Simulation summary

| compound | system | method | remark | result |
|---|---|---|---|---|
| amorphous InGaZnO4 generated with a cooling rate of 3 K/ps | Zn atom (bonded to 4 O; 3.93 Å from the defect) at an O vacancy (charge +2; the missing O was bonded to 3 In; nearest metals In at 2.2 Å, In at 2.3 Å, In at 2.4 Å, Zn at 2.8 Å and Ga at 3.4 Å) | LAK on r2SCAN geometries | such values missed their lab check; a learned potential made the glass; includes a lasting rearrangement of the glass | zinc-67 quadrupolar coupling C_Q 26.0 MHz |
| a-GaZnO (Ga:Zn = 1:5) | Zn atom (neighbours O at 1.93, 1.93 and 2.01 Å; H at 1.78 Å; nearest metal Zn at 2.71 Å; 1.78 Å from the defect) at an O vacancy holding one H (charge +1; as H on metal; the missing O was bonded to 4 Zn; nearest metals Zn at 1.8 Å, Zn at 1.9 Å, Zn at 1.9 Å, Zn at 2.7 Å and Ga at 3.8 Å) | DFT (r2SCAN) | such values missed their lab check; a learned potential made the glass | zinc-67 quadrupolar coupling C_Q -15.2 MHz; asymmetry parameter η of the electric field gradient tensor 0.39 |
| amorphous multicomponent oxide with In, Ga and Zn cations in a mole ratio of 1:1:4 | Zn atom (bonded to 4 O; 3.45 Å from the defect) at an O vacancy (charge 0; the missing O was bonded to 2 In and 2 Zn; nearest metals In at 1.8 Å, In at 2.2 Å, Zn at 2.4 Å, Zn at 3.0 Å and Zn at 3.4 Å) | DFT (r2SCAN) | such values missed their lab check; a learned potential made the glass; it may ionize in a larger cell | zinc-67 quadrupolar coupling C_Q 9.6 MHz; asymmetry parameter η of the electric field gradient tensor 0.63 |
| amorphous multicomponent oxide with In, Ga and Zn cations in a mole ratio of 4:2:3 | Zn atom (bonded to 4 O at 1.91 to 2.10 Å), quenched sample no. 3, free of defects | r2SCAN with semicore states | such values missed their lab check; a learned potential made the glass | zinc-67 quadrupolar coupling C_Q -26.5 MHz |
| amorphous multicomponent oxide with In, Ga and Zn cations in a mole ratio of 1:1:2 | Zn atom (bonded to 4 O; 3.14 Å from the defect) at interstitial H (charge -1; as H on metal; nearest metals In at 1.8 Å, In at 2.0 Å, In at 2.9 Å, Zn at 3.0 Å and Zn at 3.0 Å) | HSE06 on r2SCAN geometries | such values missed their lab check; a learned potential made the glass; usually not the lowest form at this charge; includes a lasting rearrangement of the glass | zinc-67 quadrupolar coupling C_Q 30.4 MHz |
| a-InZnO (In:Zn = 1:3) | Zn atom (bonded to 4 O; 2.39 Å from the defect) at interstitial H (charge -1; as a hydroxyl; nearest metals Zn at 2.4 Å, Zn at 2.4 Å, In at 2.5 Å, In at 2.6 Å and Zn at 3.4 Å) | LAK on r2SCAN geometries | such values missed their lab check; a learned potential made the glass; it may ionize in a larger cell; metals trap two of the electrons, and in HSE06 such forms are almost never as stable as charge +1 | zinc-67 quadrupolar coupling C_Q 11.1 MHz |